compound  functional  remark  result
NdSF(001)/AlO2H(100) interface  r2SCAN+rVV10 with HSE06 band edges  4f levels left out  valence band discontinuity ΔE_v (positive if higher in NdSF) 1.26 eV; conduction band discontinuity ΔE_c (positive if higher in NdSF) -4.54 eV
cubic SrZrO3(100)/Ag2SiS3(001) interface  r2SCAN+rVV10 with HSE06 band edges  -  valence band discontinuity ΔE_v (positive if higher in SrZrO3) -0.723 eV; conduction band discontinuity ΔE_c (positive if higher in SrZrO3) 1.62 eV